Task: estimate the HSE06 hybrid DFT result for the (10-10) surface of Pd2NiAu in R-3m (7.9 Å film).
Answer: work function 4.82 eV

Task: estimate the DFT (PBEsol) result for orthorhombic AgCu$_{3}$Ga$_{8}$V$_{2}$Zr$_{2}$ in Fmm2.
Answer: V/N 15.2 A^3/atom

Task: estimate the r2SCAN meta-GGA result for ScZr4In in C2/m.
Answer: density of states N(E) averaged over approximately E$_{F}$ ± 0.4 eV 1.054 states/eV per atom

Q: What does r2SCAN meta-GGA give for a (1 0 1)-oriented tetragonal niobium zinc silicide Nb$_{4}$ZnSi surface in P4/mcc (thickness t = 3.9 Å)?
A: The surface energy γ is 2.23 J m-2.

Q: What does r2SCAN meta-GGA give for a neutral Pt-on-Si antisite (site 1 of 3) in Y2PtNi3Si4 in P-4m2 (30-atom cell)?
A: The density of states N(E) averaged over approximately E$_{F}$ ± 0.4 eV is 0.524 states/eV per atom.

Task: estimate the r²SCAN+SOC result for an indium substitutional on zinc in tetragonal intermetallic LaAu$_{2}$Zn$_{2}$ in I4/mmm (1 out of 10).
Answer: ΔE$_{sub}$ -0.09 eV

Q: What does r²SCAN+rVV10 give for a tantalum substitutional on chromium in triclinic Cr$_{2}$H$_{4}$K$_{2}$MgO$_{10}$ in P-1 (1 out of 6) (remark: doubtful: it includes the strain energy of another functional's geometry)?
A: The ΔE$_{sub}$ is -0.57 eV.

Q: What does r2SCAN meta-GGA give for a neutral vacancy on the silver sublattice (site 2 of 3) in triclinic cesium silver fluoride CsAg$_{3}$F$_{6}$ in P1 (30-atom simulation cell)?
A: The theoretical largest gap near E$_{F}$ is 2.177 eV and the theoretical energy of the lowest unoccupied state relative to the highest occupied state is 0.000 eV.

Task: estimate the r2SCAN meta-GGA result for a neutral vacancy on the silicon sublattice (next to 6 Au and 3 Y) in trigonal yttrium gold silicide YAuSi in P31m (27-atom supercell, referenced to the pure elements).
Answer: energy of formation 0.71 eV

Q: What does HSE06 hybrid DFT give for LaPdSn in Pnma?
A: The density of states N(E) averaged over approximately E$_{F}$ ± 0.4 eV is 0.565 states/eV per atom.

Task: estimate the TASK result for a neutral vacancy on the niobium sublattice in monoclinic NbS$_{3}$SeW in Pm (36-atom simulation cell).
Answer: density of states N(E) averaged over approximately E$_{F}$ ± 0.4 eV 0.396 states/eV per atom

Q: What does PBEsol+DMFT give for RbTi5Se8 in C2/m?
A: The largest long-lived d-shell local moment in the paramagnetic state is 0.328 μB and the max. instantaneous d moment is 1.568 μB.

Q: What does r2SCAN meta-GGA give for tetragonal intermetallic Sc$_{2}$HfGa in P4/mmm?
A: The V/N is 21.0 A^3/atom.

Task: estimate the DFT (PBEsol) result for the (11-20) surface of Rh2Co5 in R-3m (6.4 Å film).
Answer: net spin moment 1.44 μ_B/atom

Q: What does DFT-LDA give for a (11-20)-oriented hexagonal intermetallic GdGa$_{2}$ surface in P6/mmm (thickness t = 8.4 Å)?
A: The net spin moment is 2.39 μ_B/atom.

Q: What does v2-sregTM give for a (10-10)-oriented hexagonal intermetallic Mg$_{3}$Y$_{3}$Ir$_{2}$Au surface in P-62m (thickness t = 6.4 Å)?
A: The density of states N(E) averaged over approximately E$_{F}$ ± 0.2 eV is 0.591 states/eV per atom.

Q: What does DFT-LDA give for a (1 1 0)-oriented cubic intermetallic InSnBi surface in F-43m (thickness t = 10.3 Å)?
A: The density of states N(E) averaged over approximately E$_{F}$ ± 0.2 eV is 0.475 states/eV per atom.

Q: What does PET-MAD-S 1.6 (machine-learned potential) give for a neutral Ga vacancy (next to 1 In, 1 Se and 2 Te) in a sheet of In2Ga2Se3Te (32-atom cell, from the pure elements)?
A: The energy of formation is 1.61 eV.

Task: estimate the DFT (PBEsol) result for a (1 0 0)-oriented tetragonal strontium magnesium zinc germanide SrMgZnGe$_{2}$ surface in I-4m2 (thickness t = 10.9 Å).
Answer: work function 3.59 eV

Task: estimate the r2SCAN meta-GGA result for tetragonal calcium nickel oxide Ca$_{3}$Ni$_{2}$O$_{6}$ in I4/mmm.
Answer: a-axis lattice constant 3.685 Å, c lattice constant 18.99 Å, crystal density 4.298 g/cm³, mean NN distance 1.997 Å and mean nearest-neighbour distance of Ca 2.320 Å

Q: What does r2SCAN meta-GGA give for a tin substitutional on arsenic in tetragonal strontium iron rhodium arsenide SrFeRhAs$_{2}$ in I-4m2 (doped with 25% tin)?
A: The a-axis lattice constant is 4.116 Å, the c lattice constant is 11.66 Å, the mean distance between the dopant and its 4 nearest neighbours is 2.558 Å and the per-atom volume change ΔV/V$_{0}$ is 3.251 %.

Task: estimate the PET-OMat-S (machine-learned potential) result for an yttrium substitutional on hafnium in tetragonal intermetallic HfZr$_{2}$Ru$_{3}$ in P4/mmm (1 out of 4).
Answer: ΔE$_{sub}$ 0.97 eV

Task: estimate the DFT-LDA result for an ultrathin sheet of tetragonal iron copper oxide FeCuO in P4/nmm (1 monolayer) (remark: not the ground state).
Answer: density of states N(E) averaged over approximately E$_{F}$ ± 0.2 eV 0.790 states/eV per atom, spin polarization near E$_{F}$ -57.85 % and largest on-site spin moment 1.948 μB

Task: estimate the HLE17 result for Ir substituting for Ag in Ag2CO3 in P21/m (25% Ir) (remark: doubtful: the moment doesn't fit the electron count, so bands are partly filled on this k-mesh).
Answer: total magnetization of the cell 0.594 μB and largest on-site spin moment 0.461 μB

Q: What does r²SCAN+SOC give for a (10-10)-oriented hexagonal intermetallic CaHgSn surface in P6$_{3}$mc (thickness t = 12.5 Å)?
A: The work function is 4.19 eV.

Q: What does HSE06 hybrid DFT give for a (10-10)-oriented trigonal SSb$_{2}$Y$_{3}$ surface in P-3m1 (thickness t = 10.8 Å)?
A: The density of states N(E) averaged over approximately E$_{F}$ ± 0.2 eV is 0.487 states/eV per atom.

Task: estimate the HISS result for a (1 0 0)-oriented tetragonal titanium molybdenum vanadium oxide TiMoVO$_{6}$ surface in P4$_{2}$nm (thickness t = 9.4 Å).
Answer: theoretical smallest valence-to-conduction band gap at the same k-point 0.961 eV

Q: What does DFT-LDA give for a neutral Ni-on-Ge antisite (4-fold site) in Ca2Ni4CuGe3 in P-4m2 (30-atom cell)?
A: The density of states N(E) averaged over approximately E$_{F}$ ± 0.4 eV is 0.650 states/eV per atom.

Q: What does r²SCAN+rVV10 give for a magnesium substitutional on copper (6-fold site) in tetragonal copper iron selenide in P-42m (1 out of 8)?
A: The total magnetization of the cell is 1 μB and the largest on-site spin moment is 3.474 μB.

Q: What does PBEsol+DMFT give for NbIrZn in P-62m?
A: The largest long-lived d-shell local moment in the paramagnetic state is 0.129 μB and the max. instantaneous d moment is 1.742 μB.

Task: estimate the SCAN+rVV10 result for a neutral titanium-on-tantalum antisite defect (8-fold site) in monoclinic magnesium titanium tantalum oxide MgTiTa$_{2}$O$_{8}$ in C2 (24-atom simulation cell).
Answer: total magnetization of the cell 1 μB and largest on-site spin moment 0.115 μB

Task: estimate the MS-PBEl result for a (1 0 0)-oriented orthorhombic ordered Mg$_{0.5}$Cd$_{0.5}$S surface in Pna2$_{1}$ (thickness t = 7.1 Å).
Answer: CBM depth below vacuum 3.39 eV